First-principles data

gaseous Si(OH)(OEt)3, name: triethoxy(hydroxy)silane
functional: G0W0@ωB97X-D3(BJ)//ωB97X-D3(BJ)
remark: not checked against measurements
vertical ionization energy from occupied level 20 (counted from the HOMO, degenerate levels as one): 20.5 eV
vertical ionization energy from occupied level 21 (counted from the HOMO, degenerate levels as one): 21.0 eV
vertical ionization energy from occupied level 22 (counted from the HOMO, degenerate levels as one): 24.1 eV
vertical ionization energy from occupied level 23 (counted from the HOMO, degenerate levels as one): 30.9 eV
vertical ionization energy from occupied level 24 (counted from the HOMO, degenerate levels as one): 31.9 eV